Simulation summary

| compound | space group | case | method | remark | spring constant for stretching between tellurium and the closest silicon atom [eV/Å²] | radial force constant kr between Te and each of the 2nd to 4th closest neighbouring Si atoms [eV/Å²] |
|---|---|---|---|---|---|---|
| diamond cubic Si | Fd-3m | Te on Si's site, neutral | r2SCAN | rough, as its electronic state depends on the k-points; sensitive to a small gap between the defect's levels | 4.7 | 2.9 |